SF6 adsorbed on hydroxylated monoclinic ZrO2(-111), with 4.5 bridging OH per nm² (coverage 0.75 per nm², intact) was studied in ωB97M-V//r²SCAN+rVV10 (remark: not checked against measurements), where its adsorption energy (negative if bound) equals -0.42 eV.

Within scalar-relativistic r²SCAN, an isolated system of one neutral tellurium atom and one neutral hafnium atom (lowest electronic state found, relative to the separated-atom limit) (remark: not checked against measurements; lacks spin-orbit coupling, which matters here) is found to have an interaction energy (1.8 Å apart) of 8.148 eV, an interaction energy (2 Å apart) of 0.388 eV, an interaction energy (2.2 Å apart) of -3.066 eV and an interaction energy (2.4 Å apart) of -4.284 eV.

Within rev-vdW-DF2//r²SCAN+rVV10, the reaction Ge (adatom) + Al (top layer) → Ge (top layer) + Al (adatom) (an adatom's exchange into the top layer) on clean AlN(10-10) (1.23 nm² cell) (remark: not checked against measurements) is found to have an activation barrier of 2.28 eV and a reverse barrier of 1.11 eV.

RuF₃ on CH₃-covered, Al-terminated RuAl(100) (CH₃ coverage 5.6 nm⁻²) (in-plane cell area 1.07 nm²) was studied in optB88-vdW//rev-vdW-DF2 (remark: the same calculation in rev-vdW-DF2 missed its lab check on clean surfaces; the layer rearranges into a higher form than its reference, and a lower one may exist), where its adsorption energy (negative if bound) equals -7.05 eV.

A surface Si atom (bonded to O and 3 Si; 1.5 Å below the surface's top heavy atom; one of 4 alike) of Si(100)-(2×1) slab with one OH at the same end of every dimer in a row and one H at the opposite end was studied in r²SCAN on r²SCAN+rVV10 geometries, where its Bader charge of Si (ground state) equals 0.89 e and its Bader charge of Si (with the core hole, counting its charge) equals -0.27 e.

Within rev-vdW-DF2//r²SCAN+rVV10, the reaction Ge2H6(g) + H* → GeH3* + GeH4(g) (exchange with a surface group; the molecule's Ge atom gives one of its own H atoms to the leaving group, and takes the surface's) at a surface Si atom on Si(001)-2x1:H containing one C atom in the subsurface position right below the reaction site (A = 2.36 nm² per surface cell) (remark: not checked against measurements) is found to have an adsorption energy before reaction (negative if bound) of -0.33 eV, a reaction energy (from the separated reactants to the separated products) of -0.12 eV, a reaction energy (from the separated reactants to the adsorbed products, before desorption) of -0.27 eV and a desorption energy of the gaseous product of 0.16 eV.

The band of the torsion of OH bonded to Si (one mode per cell) at the reacting site after the step O-H* + O-Hf(C5H5)(NMe2)2* → (O)2Hf(C5H5)(NMe2)* + HNMe2 (earlier: HfCp(NMe2)3 binds at O-H and loses NMe2 as HNMe2) on amorphous SiO₂ with 4.1 OH/nm² (in-plane cell area of 1.5 nm²) was studied in r²SCAN+rVV10 (remark: such values missed their lab check in r2SCAN+rVV10; one small patch, and a learned potential made the glass; the product may have lower forms), where its harmonic wavenumber equals 810 cm-1 and its harmonic wavenumber with D in place of H equals 586 cm-1.

the reaction Ir(EtCp)(cod)* → Ir(cod)* + (EtCp)* on Ir(111) precovered with 0.6 (EtCp) per nm² (1.61 nm² cell, cod: 1,5-cyclooctadiene) was studied in harmonic transition-state theory on r²SCAN+rVV10//rev-vdW-DF2 (remark: the same calculation in rev-vdW-DF2 missed its lab check on clean surfaces' barriers; a lower path, on which other bonds change too, may exist; any barrier to entering the layer is left out; the saddle is mainly another motion than the bond's breaking; may be too fast, as any rise to the separated fragments isn't counted), where its log10 of the reaction probability per collision from the gas (300 °C, if the layer doesn't block it) equals -1.3.